Calculated properties

1. orthorhombic Hg3Te2S (space group Cmc21): HSE06 calculated band-gap energy 0.1 eV
2. monoclinic AsSF (space group P21/m): r2SCAN+rVV10 calculated band-gap energy 2.8 eV
3. Hg2RuBr8 (space group P-1): HSE06 calculated band-gap energy 1.3 eV
4. orthorhombic PdCuAl3 (space group Cmc21): r2SCAN calculated band-gap energy 0.0 eV
5. La2Rh4Sb3Te (space group P-4m2): r2SCAN calculated band-gap energy 0.0 eV
6. monoclinic GdRhBr6 (space group C2): r2SCAN+rVV10 calculated band-gap energy 1.7 eV
7. triclinic SrI3 (space group P-1): HSE06 calculated band-gap energy 1.9 eV
8. CrCo3P4 (space group Pm): HSE06 calculated band-gap energy 0.0 eV